DFT results

clean Cu(111), surface Cu atom (bonded to 9 Cu, and to F of the adsorbate; 0.1 Å above the adsorbate-free surface's top heavy atom; one of 7 alike) beside the adsorbed product of the step MoF6 → MoF5* + F*, adsorbate coverage of 1.14 per nm² by RPBE ΔSCF on r²SCAN+rVV10 geometries (remark: its lab check passed, but had no case like this; may be in another magnetic state; the product may have lower forms) -> EB(Cu 2p3/2) (EF = 0, calibrated to one experimental line) 932.13 eV, copper 2p3/2 core-electron binding energy shift (ΔCEBE) from the same level in the substrate -0.68 eV